With r²SCAN, we obtain for Cs3Mg2H7 (I4/mmm) a shear modulus G of 15 GPa and a Young's modulus (Y) of 37 GPa. With r²SCAN, we obtain for Na3VO4 (sodium orthovanadate) (Pmn21) a volume per atom of 14.7 Å^3/atom.